Simulation summary

We ran DFT (PBEsol) on orthorhombic PtNiGe (Pmn21) and found that its N(E) within ~0.4 eV of EF is 0.261 states/eV per atom.

When NaZn13 (Fm-3c) is calculated with DFT (PBEsol), the N(E) within ~0.4 eV of EF is 0.158 states/eV per atom.

We ran PBE+D4 on trigonal Sb3B5N8 (P3m1) and found that its N(E) within ~0.4 eV of EF is 0.090 states/eV per atom.

When hexagonal Hf2Ta3NbN6 (P-6m2) is calculated with DFT (r2SCAN), the N(E) within ~0.4 eV of EF is 0.262 states/eV per atom.

We ran DFT (PBEsol) on orthorhombic ScNbC2 (Pmma) (on the lattice of ScNbB2) and found that its N(E) within ~0.4 eV of EF is 0.175 states/eV per atom.

We ran MS2 on ZrCo6Ge3Si3 (P-6m2) (at 3 GPa) and found that its N(E) within ~0.4 eV of EF is 0.466 states/eV per atom.

When rhombohedral indium metal (R-3m) is calculated with DFT (PBE) (remark: doubtful), the N(E) within ~0.4 eV of EF is 0.452 states/eV per atom.

We ran DFT (PBEsol) on orthorhombic HfTaTi2O8 (Pmmm) (+1% biaxial strain in the (001) plane) and found that its N(E) within ~0.4 eV of EF is 0.448 states/eV per atom, its electron spin polarization in an energy window around EF is 29.29 %, its maximum local spin moment is 0.383 Bohr magnetons, its energy difference ΔE with respect to the unstrained lattice is 3.683 meV atom⁻¹ and its half-trace of the in-plane stress tensor (compression negative) is 5.475 GPa.

We ran DFT (PBEsol) on cubic CsOs2O6 (Fd-3m) and found that its N(E) within ~0.4 eV of EF is 0.615 states/eV per atom.

When tetragonal NaMnVF6 (P42nm) is calculated with DFT (r2SCAN) (remark: doubtful: the run may have ended in a false, metastable or unconverged electronic or spin state), the N(E) within ~0.4 eV of EF is 0.360 states/eV per atom and the electron spin polarization in an energy window around EF is 100 %.

We ran r2SCAN+D3(BJ) on monoclinic TiSn3Se8 (C2/m) (+2% biaxial strain in the (100) plane) and found that its N(E) within ~0.4 eV of EF is 0.180 states/eV per atom, its energy difference ΔE with respect to the unstrained lattice is 7.319 meV atom⁻¹ and its half-trace of the in-plane stress tensor (compression negative) is 2.253 GPa.

We ran DFT (PBE) on rhombohedral HfSi6C4Ge3 (R3m) and found that its N(E) within ~0.4 eV of EF is 0.252 states/eV per atom.

When Ti8C5 (R-3m) (-2.25% biaxial strain in the (0001) plane, other dimensions held) is calculated with DFT-LDA, the N(E) within ~0.4 eV of EF is 0.504 states/eV per atom.

When CoNi2Al3 (P21/m) is calculated with DFT (PBEsol), the N(E) within ~0.4 eV of EF is 0.537 states/eV per atom.

We ran LAK on MoCoB (Pnma) (+0.5% biaxial strain in the (010) plane) and found that its N(E) within ~0.4 eV of EF is 0.469 states/eV per atom.

We ran DFT (PBEsol) on rhombohedral Al8BC5 (R-3m) (-0.8% uniaxial strain along [0001]) (remark: doubtful) and found that its N(E) within ~0.4 eV of EF is 0.178 states/eV per atom.

When trigonal Mo2ZrN3 (P-3m1) is calculated with DFT (PBE), the N(E) within ~0.4 eV of EF is 0.550 states/eV per atom.

When LiCrNbO4 (P4322) is calculated with DFT-LDA, the N(E) within ~0.4 eV of EF is 0.333 states/eV per atom, the electron spin polarization in an energy window around EF is 19.46 % and the maximum local spin moment is 2.900 Bohr magnetons.

When orthorhombic Ag5In3Sb4 (Pmm2) (+1.6% biaxial strain in the (001) plane) is calculated with revPBE, the N(E) within ~0.4 eV of EF is 0.369 states/eV per atom.

We ran DFT (r2SCAN) on tetragonal TiTaNbIr9 (P4mm) and found that its N(E) within ~0.4 eV of EF is 0.431 states/eV per atom.

We ran rev-vdW-DF2 on SbB5P6 (Amm2) and found that its N(E) within ~0.4 eV of EF is 0.297 states/eV per atom.

When CoS2 (Pa-3) (no spin) is calculated with DFT (r2SCAN), the N(E) within ~0.4 eV of EF is 0.748 states/eV per atom.

We ran DFT (PBEsol) on TiVO4 (I41md) (+2.25% biaxial strain in the (001) plane) and found that its N(E) within ~0.4 eV of EF is 0.362 states/eV per atom, its electron spin polarization in an energy window around EF is 78.71 %, its maximum local spin moment is 0.927 Bohr magnetons and its half-trace of the in-plane stress tensor (compression negative) is 8.118 GPa.

We ran WC on trigonal Zr10SiAsSb6 (P-31m) and found that its N(E) within ~0.4 eV of EF is 0.494 states/eV per atom.